Calculated properties

1. AlScZn2 (No. 123): PBEsol (remark: without LO-TO splitting) highest Γ-point phonon frequency 322 cm⁻¹
2. AuMoZr2 (No. 123): r2SCAN (remark: without LO-TO splitting) highest Γ-point phonon frequency 228 cm⁻¹
3. AlGaSe5 (No. 82), at a pressure of 1 GPa: r2SCAN+D3(BJ)-ATM static dielectric constant ε_0 21.5
4. Ga2NP (No. 160), (0001)-plane biaxial strain: -3%: SevenNet-0 (machine-learned potential) volume per atom 15.8 A^3/atom